Calculated properties

Crystal & Space group & System & Functional & Remark & Result \\
\hline
Ga4AlAs5 & Cm & neutral As vacancy (site 2 of 5), 30-atom cell & GGA-PBE & doubtful & net spin magnetisation per cell 0.475 Bohr magnetons; maximum local spin moment 0.035 Bohr magnetons \\
HfTaNbC3 & P-3m1 & Zr substituting for Hf, 1 in 6 & WC & - & DOS near E$_F$ (about ±0.4 eV) 0.277 states/eV per atom \\
FeCo$_2$Pd$_2$ & C2/m & (001) face, film 10.4 angstroms in thickness & LDA & - & net magnetic moment μ 1.41 μ_B/atom \\
PbSi$_3$ & R3m & aluminum dopant on a silicon site (Al$_\text{Si}$) (next to 3 Pb and 1 Si), 1 in every 21 substituted & GGA-PBEsol & - & DOS near E$_F$ (about ±0.4 eV) 0.182 states/eV per atom \\
Hf$_3$TaC$_2$N$_2$ & R-3m & zirconium dopant on a hafnium site (Zr$_\text{Hf}$) (next to 6 N), 1 in every 12 substituted & GGA-PBEsol & doubtful: it includes the strain energy of another functional's geometry & substitution energy E$_{sub}$ -0.02 eV \\
H2CdO2 & - & neutral O vacancy in a sheet, 35-atom cell & TPSS & doubtful & electron affinity (EA) 1.53 eV \\
W$_2$MoN$_3$ & P-6m2 & - & MS2 & - & DOS near E$_F$ (about ±0.4 eV) 0.507 states/eV per atom \\
Sc$_2$AlN$_3$ & C2/m & - & r²SCAN & - & calculated width of the largest electronic gap close to E$_F$ 0.663 eV; calculated HOMO-LUMO gap 0.663 eV \\